Computed values

Mo5NbTi2 [I4/mmm] / DFT-LDA (remark: doubtful: it includes the strain energy of another functional's geometry) / ΔH_mix relative to Ti3Mo5 (Im-3m) and Nb3Mo5 (Im-3m) -4.980 meV/atom
Mo5Nb2Ti [I4/mmm] / LDA (VWN) (remark: doubtful: it includes the strain energy of another functional's geometry) / ΔH_mix relative to Ti3Mo5 (Im-3m) and Nb3Mo5 (Im-3m) -5.628 meV/atom